Calculated properties

According to r2SCAN on r2SCAN+rVV10 geometries, an S atom (bonded to 2 H, and to Hf of the surface) of intact adsorbed H2S on fluorinated monoclinic HfO2(-111) surface (18.3 F/nm²) (coverage 0.76 × 10¹⁴ cm⁻²) (remark: the surface is metastable, as it has a lower form; a bond of the surface opens) has a S Bader charge (ground state) of 0.00 e, a net Bader charge of the core-ionized sulfur atom, core-hole charge included of -0.05 e and a core-hole-induced increase in the adsorbate's Bader electron count (overestimates CT) of 0.18.